DFT results

r2SCAN+rVV10 run on hexagonal yttrium diboride (10-11) grown on hexagonal titanium aluminum carbide 312 (0001) finished: interfacial work of separation = 3.57 J/m2, shortest distance across the interface = 2.24 Å, work function difference (YB2 minus Ti3AlC2) = -1.57 eV
r2SCAN+rVV10 with HSE06 band edges run on CuPd(110)/corundum-structured alumina(01−12) finished: n-SBH = 4.45 eV
r2SCAN+rVV10 run on CH/zirconium nitride iodide van der Waals heterostructure finished: E_bind = 14.0 meV/Å^2, d_int = 2.95 Å, interface dipole potential step = -0.00837 eV
r2SCAN+rVV10 with HSE06 band edges run on tetragonal molybdenum dioxide (001)/indium monoselenide (0001) [P6_3/mmc] contact (remark: this method failed a lab check: a barrier's change between two metals on one substrate) finished: n-SBH = -0.264 eV, p-SBH = 1.39 eV
r2SCAN+rVV10 run on I4/mmm MoSi2(101) on R-3 ZnTiO3(0001), fit 2 (remark: this method failed a lab check: work of separation) finished: interfacial work of separation = 1.37 J/m2
r2SCAN+rVV10 with HSE06 band edges run on hexagonal zinc(0001)/hexagonal boron nitride (0001) contact (remark: this method failed a lab check: a barrier's change between two metals on one substrate) finished: n-SBH = 2.55 eV, p-SBH = 2.97 eV
r2SCAN+rVV10 run on cubic silver(100) grown on cubic bismuth orthosilicate (100), fit 4 finished: shortest distance across the interface = 2.18 Å, interfacial dipole energy = -0.264 eV
r2SCAN+rVV10 with HSE06 band edges run on cubic tantalum carbide (100)/cubic aluminum antimonide (100) contact (remark: this method failed a lab check: a barrier's change between two metals on one substrate) finished: n-SBH = 1.22 eV, p-SBH = 0.336 eV
r2SCAN+rVV10 run on osmium(0001)/tantalum hemicarbide (0001) finished: interfacial work of separation = 6.37 J/m2, work of adhesion W_ad (at most 2γ_metal) = 6.37 J/m2, Young's contact angle = 41.7 deg, metal–substrate distance = 2.33 Å
r2SCAN+rVV10 with HSE06 band edges run on cubic Ca3PN(100)/tetragonal barium hydride chloride (001) heterointerface finished: valence band offset (Ca3PN relative to BaHCl) = 2.69 eV, conduction band offset (Ca3PN relative to BaHCl) = -0.120 eV
r2SCAN+rVV10 with HSE06 band edges run on monoclinic gallium oxide (100)/tetragonal silver aluminum sulfide (101) heterointerface finished: valence band offset (Ga2O3 relative to AgAlS2) = -2.55 eV, conduction band offset (Ga2O3 relative to AgAlS2) = -1.57 eV
r2SCAN+rVV10 run on hexagonal beryllium oxide (10-10) grown on cubic indium arsenide (110), fit 2 finished: interfacial work of separation = 0.685 J/m2, shortest distance across the interface = 2.32 Å, interfacial dipole energy = -0.310 eV
r2SCAN+rVV10 with HSE06 band edges run on hexagonal YGa2(0001)/rhombohedral cadmium cyanamide (01-12) contact (remark: this method failed a lab check: a barrier's change between two metals on one substrate) finished: n-SBH = 1.22 eV, p-SBH = 2.37 eV
r2SCAN+rVV10 with HSE06 band edges run on cubic titanium nitride (100)/hexagonal tungsten diselenide (0001) contact (remark: this method failed a lab check: a barrier's change between two metals on one substrate) finished: n-SBH = 0.332 eV, p-SBH = 1.08 eV
r2SCAN+rVV10 with HSE06 band edges run on Cmcm Gd3NbO7(100) on C2/m SrBi2O4(100) (remark: 4f levels left out) finished: valence band offset (Gd3NbO7 relative to SrBi2O4) = -0.209 eV, conduction band offset (Gd3NbO7 relative to SrBi2O4) = 0.517 eV
r2SCAN+rVV10 with HSE06 band edges run on rhombohedral lanthanum aluminate (0001)/hexagonal tungsten disulfide (0001) heterointerface finished: valence band offset (LaAlO3 relative to WS2) = -1.86 eV, conduction band offset (LaAlO3 relative to WS2) = 1.88 eV
r2SCAN+rVV10 run on titanium(11-20) contact to platinum diselenide monolayer (remark: the sheet didn't stay whole) finished: work of adhesion W_adh for rigid separation = 6.99 J/m2, interlayer spacing at the contact = 0.982 Å, WF of the contact = 3.28 eV, vacuum level shift on adding the 2D layer = 1.95 eV
r2SCAN+rVV10 run on tin(100)/thorium dioxide (111) finished: metal–substrate distance = 2.62 Å
r2SCAN+rVV10 with HSE06 band edges run on Ibam SiS2(110) on R-3m CdCN2(01-12) finished: valence band offset (SiS2 relative to CdCN2) = -1.33 eV, conduction band offset (SiS2 relative to CdCN2) = -1.05 eV
r2SCAN+rVV10 run on tin monosulfide/titanium nitride bromide van der Waals heterostructure (remark: unreliable, as it has next to no gap) finished: E_bind = 14.5 meV/Å^2, d_int = 3.41 Å, interface dipole potential step = -0.734 eV
DFT-r2SCAN run on monoclinic N2Zr5 (C2/c, no. 15) finished: compression modulus = 153 GPa
r2SCAN+rVV10 with HSE06 band edges run on cubic silicon(110)/cubic boron phosphide (110) heterointerface finished: valence band offset (Si relative to BP) = -0.0332 eV, conduction band offset (Si relative to BP) = -0.868 eV
r2SCAN+rVV10 with HSE06 band edges run on P63/mmc Cr2AlC(0001) on Fm-3m LaN(100) (remark: this method failed a lab check: a barrier's change between two metals on one substrate) finished: n-SBH = -0.590 eV, p-SBH = 1.23 eV
r2SCAN+rVV10 with HSE06 band edges run on orthorhombic BaSiN2(010)/rhombohedral ZnPtF6(01-12) heterointerface finished: valence band offset (BaSiN2 relative to ZnPtF6) = 3.29 eV, conduction band offset (BaSiN2 relative to ZnPtF6) = 3.16 eV